Calculated properties

| Formula | Method | Remark | Segregation energy of the defect from the RhAl lattice interior (negative = trapped at the boundary) [eV] |
|---|---|---|---|
| in-plane migration of the substitutional Cu plus Al-site vacancy pair along the Σ3 (111)[1-10] symmetric tilt boundary of RhAl with the CsCl structure | r²SCAN | not checked against measurements | -0.67 |